Calculated properties

When an O atom (bonded to 1 In and 2 Ga at 1.84 to 2.11 Å) (the lower in coupling of 2 such) in underdense amorphous InGaZnO4 of density 4.75 g/cm³ (defect-free, quenched sample 5) is calculated with LAK on r2SCAN geometries (remark: such values missed their lab check; a learned potential made the glass), the quadrupole coupling C_Q of ¹⁷O is 4.67 MHz.

We ran r2SCAN with semicore states on an O atom (bonded to 2 In, 1 Ga and 1 Zn at 1.88 to 2.34 Å) in amorphous InGaZnO_x (In/Ga/Zn molar ratio 2/1/2) (defect-free, quenched sample 2) (remark: such values missed their lab check; a learned potential made the glass) and found that its quadrupole coupling C_Q of ¹⁷O is 1.71 MHz.

We ran HSE06 on r2SCAN geometries on an O atom (neighbours Ga at 1.86 Å (which has 3 O), Ga at 1.87 Å (4 O), In at 2.33 Å (5 O), In at 2.47 Å (6 O); 2.11 Å from the defect) at an O vacancy holding one H (charge +1; as H on metal; the missing O was bonded to 1 In and 2 Ga; nearest metals Ga at 1.7 Å, Ga at 1.9 Å, In at 2.2 Å, Ga at 3.4 Å and In at 3.4 Å) in amorphous InGaZnO_x (In/Ga/Zn molar ratio 1/4/1) (remark: such values missed their lab check; a learned potential made the glass) and found that its quadrupole coupling C_Q of ¹⁷O is -3.94 MHz and its field-gradient asymmetry η is 0.35.

When an O atom (bonded to 1 Ga and 2 Zn; to 2 Ga and 2 Zn without the defect; 3.97 Å from the defect) at an O vacancy (charge +2; the missing O was bonded to 1 Ga and 3 Zn; nearest metals Zn at 2.1 Å, Zn at 2.4 Å, Ga at 2.5 Å, Ga at 2.9 Å and Zn at 3.2 Å) in amorphous InGaZnO_x (In/Ga/Zn molar ratio 1/3/6) is calculated with HSE06 on r2SCAN geometries (remark: such values missed their lab check; a learned potential made the glass; the structure isn't a minimum in HSE06; includes a lasting rearrangement of the glass), the quadrupole coupling C_Q of ¹⁷O is 4.22 MHz.

When an O atom (bonded to 2 In and 2 Ga; 3.48 Å from the defect) at interstitial H (charge +1; as a hydroxyl; nearest metals Ga at 2.4 Å, In at 2.4 Å, Ga at 2.6 Å, Ga at 2.6 Å and In at 2.8 Å) in amorphous In-Ga oxide (In:Ga = 2:1) is calculated with r²SCAN (remark: such values missed their lab check; a learned potential made the glass; includes a lasting rearrangement of the glass), the quadrupole coupling C_Q of ¹⁷O is 2.39 MHz and the field-gradient asymmetry η is 0.72.

When an O atom (bonded to 3 Ga at 1.88 to 2.11 Å) in glassy Ga2O3 (defect-free, quenched sample 3) is calculated with HSE06 on r2SCAN geometries (remark: such values missed their lab check; a learned potential made the glass), the quadrupole coupling C_Q of ¹⁷O is 3.17 MHz.

We ran HSE06 on r2SCAN geometries on an O atom (bonded to 1 Ga and 3 Zn; 2.84 Å from the defect) at an O vacancy holding one H (charge -1; as H on metal; the missing O was bonded to 2 Ga and 1 Zn; nearest metals Ga at 1.6 Å, Ga at 1.7 Å, Zn at 2.1 Å, Zn at 2.6 Å and Zn at 3.5 Å) in gallium zinc oxide (amorphous, 1 Ga per 2 Zn) (remark: such values missed their lab check; a learned potential made the glass; metals trap two of the electrons, and in HSE06 such forms are almost never as stable as charge +1) and found that its quadrupole coupling C_Q of ¹⁷O is 1.81 MHz.

When an O atom (bonded to 4 In at 2.09 to 2.54 Å) in amorphous InGaZnO_x (In/Ga/Zn molar ratio 3/1/2) (defect-free, quenched sample 7) is calculated with LAK on r2SCAN geometries (remark: such values missed their lab check; a learned potential made the glass; the sign means little, as η is near 1), the quadrupole coupling C_Q of ¹⁷O is -2.65 MHz.